Simulation summary

crystal, case, theory, remark, result
reaction 9/2 [Cu(Me-amd)]2(g) + 9 [Al(CH3)2Cl]2(g) → Cu9Al4(s) + 9 Al(Me-amd)Cl2(g) + 5 Al(CH3)3(g) + 21 CH3(g), "Me-amd: N,N'-dimethylacetamidinate", RPBE//rev-vdW-DF2, "this method missed its lab check, putting depositions too far uphill", reaction free energy with each gas at 1 bar (400 °C) -0.07 eV
reaction Mo(PF3)6(gas) + 2 SiH3CH3(gas) ⟶ MoSi2(solid) + 6 PF3(gas) + 2 H2(gas) + 2 CH4(gas), -, RPBE//rev-vdW-DF2, "this method missed its lab check, putting depositions too far uphill", reaction free energy with each gas at 1 bar (200 °C) -5.45 eV; reaction free energy with each gas at 1 bar (300 °C) -6.46 eV; reaction free energy with each gas at 1 bar (400 °C) -7.45 eV